Computed values

diffusion of the interstitial F along the (112)[1-10] symmetric tilt grain boundary in θ-CuAl2 was studied in r2SCAN (remark: not checked against measurements), where its ΔE_seg (reference: same defect in bulk CuAl2, negative = segregation favored) equals -0.37 eV.